HfTi<sub>3</sub>CN<sub>2</sub> (space group P1)
functional: HSE06 hybrid DFT
remark: doubtful: it includes the strain energy of another functional's geometry
energy of mixing ΔE<sub>mix</sub> (reference states: Hf<sub>4</sub>CN<sub>2</sub> and Ti<sub>4</sub>CN<sub>2</sub>, both in space group P1): 27.54 meV atom⁻¹